Computed values

The band of the rock of CH3 bonded to N (the 2nd highest in wavenumber of 3 such; one mode per cell) at the reacting site after the step O-H* + Mo(NtBu)2(NMe2)2 → O-Mo(NtBu)2(NMe2)* + HNMe2 on (101) surface of α-cristobalite SiO2 with 4.9 Q³ silanols/nm² (supercell cross-section 1.6 nm²) was studied in rev-vdW-DF2 (remark: not checked against measurements; the product may have lower forms), where its IR intensity per cell with the field normal to the surface equals 1.2 km/mol.

Within r2SCAN+rVV10, a surface O atom (bonded to 4 Zr; 2.1 Å below the surface's top heavy atom; one of 6 alike) of clean m-ZrO2(-111) is found to have a shortest O-Zr bond distance of 2.12 angstrom and a length of the longest oxygen–zirconium bond of 2.34 angstrom.

cyclo[C(C)CCHCHCHCH] adsorbed on Mo(110) precovered with 10.7 O per nm² (cell cross-section 1.12 nm^2) was studied in rev-vdW-DF2 (remark: the layer has a lower arrangement that the search missed), where its nearest-neighbour C_ads–Mo_surf distance equals 2.10 angstrom and its maximum C–C bond distance in the adsorbate equals 1.46 angstrom.

Within r²SCAN, a single N-for-O substitution in amorphous-phase InGaZnO4 (charge -1, as a nitride ion, with N bonded to Ga at 1.87 Å, Zn at 2.00 Å, Zn at 2.01 Å, In at 2.10 Å) (remark: a learned potential made the glass) is found to have a harmonic frequency of the defect's highest localized mode with the host clamped of 673 cm-1 and a net atomic charge of that N from Bader analysis of -1.57 e.

Mo in an interstitial position in m-hafnium oxide (lowest-energy state along the hop path) was studied in HSE (remark: a rival form or path lies close; not checked against measurements), where its relaxation volume for q = +2, EF at the VBM equals 8.2 Å³ and its trace of the relaxation volume tensor for q = +2, EF at the CBM equals 8.3 Å³.

Sb on Si's site next to Se on Si's site in diamond cubic Si (Fd-3m) (net spin 0 μB at charge +1 and 1 μB at charge 0) was studied in DD-r2SCAN (remark: it has rearranged away from the named sites), where its ΔQ (+1/0) equals 0.96 amu^½ Å and its maximum ionic displacement between the +1 and 0 charge states equals 0.09 angstrom.

Within harmonic transition-state theory on RPBE//rev-vdW-DF2, the elementary step cyclo[CH(SiI3)CHCHCHCH]_ads → cyclo[CH(SiI2)CHCHCHCH]_ads + I_ads at the Si-terminated CoSi2(111) surface (remark: the reactant is unbound in this method, so this means little) is found to have a log10 kf(200 °C) in s⁻¹ of 6.9, a log10 kf(300 °C) in s⁻¹ of 8.2 and a log10 kf(400 °C) in s⁻¹ of 9.0.

Within HSE, C in an interstitial position in wurtzite aluminum nitride (P63mc) (spin magnetic moments of 1 and 0 μB in charge states -1 and -2, respectively, metastable in charge state -2) (remark: such values missed their lab check) is found to have a PL FWHM (0 K, hole capture, initial charge -2) of 0.56 eV.

Within PBEsol on rescaled r2SCAN geometries (VASP), P substituting for Ge at an intrinsic stacking fault (ISF) on (111) in germanium (Fd-3m) (defect charge +1, its bulk site taken as zero) (remark: not checked against measurements) is found to have an E_seg (hexagonal stacking, 0.4 Å from the fault midplane) of -0.029 eV and an E_seg (hexagonal stacking, 2.9 Å from the fault midplane) of -0.006 eV.

N on O's site next to N on O's site in beta-Ga2O3 (C2/m) (in its lowest form at each charge) was studied in DD-r2SCAN (remark: its two charges lie on unlike sites or axes; not checked against measurements), where its (2+/0) transition level above the valence band equals 2.50 eV, its ∂(ε(+2/0) − E_VBM)/∂P equals -9 meV/GPa and its d(EC − ET)/dp, +2/0 level equals 54 meV/GPa.

Within ωB97X-D3(BJ), the transition state for WCl5 + SiH(NH2)3 → WHCl4 + SiCl(NH2)3 in the gas phase (doublet path; second reactant: a molecular model of a hydride on nitride; surface modeled: silicon nitride) (remark: another of the model's groups binds in the highest saddle, which may lie too low) is found to have an imaginary frequency magnitude of 126 cm-1, a r_W–Si (extra reactant–reactant bond) of 2.79 angstrom, a Mayer bond order of the extra tungsten–silicon bond connecting the two reactant fragments of 0.27, a r_W–N (extra reactant–reactant bond) of 2.20 angstrom, a Mayer bond order of the extra tungsten–nitrogen bond connecting the two reactant fragments of 0.57 and a Hirshfeld charge of the first reactant fragment of -0.32 e.

RhCp(CO)2 adsorbed on Rh(111) precovered with 1.3 (Cp) per nm² (1.57 nm² cell) was studied in rev-vdW-DF2 (remark: it may split as it lands), where its total net Bader charge summed over the adsorbate atoms equals -0.29 e, its ΔΦ_ads equals -0.19 eV and its highest unscaled harmonic adsorbate frequency ω_max equals 3160 cm-1.

Within RPBE at r2SCAN's lattice, C at the O position in bixbyite indium oxide (charge +2, C1 symmetry, local vibrational mode: the 2nd highest of 3, mainly a stretch of O-C) (remark: its lab check passed, but had no case like this) is found to have a mode frequency (harmonic) of 1249 cm-1.

the gas-phase reaction WCp(CO)2(NO) → WCp(CO)2 + NO was studied in ωB97M(2)//PBE0-D3(BJ) (remark: not checked against measurements; a ground state's spin is unsure), where its DH_298 (bond dissociation enthalpy) equals 420.9 kJ/mol.

the reaction Ti(N(CH3)2)2(NH)Cl2* → Ti(N(CH3)2)2Cl2* + NH* on N/Ti-terminated TiN(100) was studied in RPBE//rev-vdW-DF2 (remark: this method puts whole depositions too far uphill), where its surface reaction energy ΔE, each adsorbate in its own cell equals 0.89 eV.

Within LDA, cation-codoped polar orthorhombic Hf0.5Zr0.5O2 containing Al (12.5% of cation sites) and W (6.25% of cation sites) (mechanically free, single Hf13Zr13Al4W2O64 SQS, monodomain, long axis as 1, polarization as 3, sign of P taken from the fluorite reference) (remark: not checked against measurements) is found to have an elastic modulus C11 of 306 GPa, an elastic modulus C22 of 367 GPa, an elastic modulus C33 of 356 GPa, an elastic modulus C23 of 117 GPa, an elastic modulus C13 of 82 GPa and an elastic modulus C12 of 112 GPa.